Compound	Space group	Case	Method	Result
cadmium cobalt chloride (CdCoCl4)	C2/m, monoclinic	(100) plane strained biaxially by +1.2%	rev-vdW-DF2	highest spin moment of any atom 2.498 μ_B; energy relative to the unstrained structure 1.234 meV per atom; mean in-plane stress σ_∥ (positive = tensile) 0.960 GPa
thallium manganese gallium fluoride (Tl2MnGaF7)	Imma, orthorhombic	-	r2SCAN meta-GGA	highest spin moment of any atom 4.630 μ_B